| Formula | Space group | System | Functional | Remark | Result |
|---|---|---|---|---|---|
| W | Im3̄m, cubic | ordered alloy with Sb substituting for 1 of 16 W atoms, charge-neutral W₁₅Sb cell with Pm-3m symmetry, uniaxial tensile loading along [100], all other stress components relaxed to zero | r2SCAN | - | energy relative to the unstrained structure at 1% tensile strain 1.7 meV per atom; energy relative to the unstrained structure at 2.5% tensile strain 10.1 meV per atom; energy relative to the unstrained structure at 5% tensile strain 37.5 meV per atom; energy relative to the unstrained structure at 7.5% tensile strain 78.2 meV per atom; energy relative to the unstrained structure at 10% tensile strain 128.3 meV per atom; energy relative to the unstrained structure at 12.5% tensile strain 183.3 meV per atom |
| clean AlN(101̄0) surface | - | ordered monolayer of the carboxylic acid C3H6O2 (R-COOH → RCOO* + H*, R = ethyl, H* on a surface anion) | optB88-vdW on rev-vdW-DF2 geometries | not checked against measurements; a small difference, which magnifies errors | ΔE_rxn per additional molecule for a coverage change from 2.59 to 3.24 nm⁻² (exothermic if negative) -4.9 eV; ΔE_rxn per additional molecule for a coverage change from 3.24 to 4.32 nm⁻² (exothermic if negative) -2.8 eV |